Task: estimate the r²SCAN with HSE06 band edges result for Sn-site Ni in rutile SnO2 [P42/mnm] (remark: less sure for a partly filled d or f shell; the host's gap may be too narrow; this method missed its lab check).
Answer: E(0/-1) - E_VBM 2.01 eV and E_CBM - E(0/-1) 0.84 eV